SnBeP2 [I-42d] / AMSET without the carriers' screening of phonons (r2SCAN's bands fitted to HSE06's, with spin-orbit coupling) / relative contribution of polar optical phonons to hole scattering in the pure crystal at 900 K: 88 % / AMSET peak σS² along the most favorable axis divided by σS² along the least favorable axis at equal p-type doping and 900 K: 1.0 / peak thermoelectric power factor (PF) for holes along the most favorable axis calculated with AMSET at 900 K: 62.7 μW/(cm K²) / σ (p = 10¹⁹ cm⁻³, 900 K, AMSET): 68 S/cm / hole mobility at p = 10¹⁹ cm⁻³ and 900 K (AMSET): 42 cm²/Vs
IrHfGe [Pnma] / DFT-r2SCAN / elastic shear modulus: 96 GPa / Young's modulus E: 250 GPa